Simulation summary

| crystal | symmetry | system | method | remark | result |
|---|---|---|---|---|---|
| CaHfS3 | #155 | - | GGA-PBE | - | E_form -1.72 eV per atom |
| NiCuAl | #156 | Ni_Cu^{×}, 27-atom cell | GGA-PBEsol | - | average outward displacement of the defect's nearest neighbors -0.014 Å; max. displacement of host atoms 0.029 Å |
| La2Sb2TeS | P4/nmm | Se substituting for S, 1 in 4 | PET-OMat-S (machine-learned potential) | - | energy of substitution 0.21 eV |
| CaMg2Bi2 | - | (11-20)-oriented film, about 10 Å thick | HSE | - | ionization potential 4.38 eV |
| HfZrN (100) surface | #65 | 11.2 Å film | AM05 | doubtful: it includes the strain energy of another functional's geometry | E_surf 2.44 J/m^2 |
| wolframite InTaO4 | - | V_Ta^{×}, 24-atom cell | HSE | - | theoretical largest gap near EF 1.823 eV; theoretical E_gap (HOMO-LUMO) 0.630 eV; total spin magnetic moment of the cell 5 Bohr magnetons; maximum local spin moment 0.784 Bohr magnetons |
| BiSb3Se2Te4 | #8 | - | DFT-LDA | doubtful: it includes the strain energy of another functional's geometry | E_form -0.20 eV per atom |
| ordered WS0.5Se1.5 | #12 | 2D sheet, 2 layers | PET-OMat-S+D3(BJ) (machine-learned potential) | - | cleavage energy Ecl 0.56 J/m^2 |